DFT results

crystal & symmetry & functional & shear modulus [GPa] & modulus of elasticity [GPa] \\
\hline
CuAsP & P2$_{1}$/c, #14 & DFT-PBEsol & 48 & 122 \\